Crystal  Symmetry  System  Functional  Remark  Surface energy [J m-2]
orthorhombic GaSc(1 0 0) surface  #63  film thickness 11.9 Å  r2SCAN+SOC  -  1.7
hexagonal Cu₄Hf₃Si₂(101̄0) surface  #189  film thickness 16.2 Å  HSE  doubtful: it includes the strain energy of another functional's geometry  2.4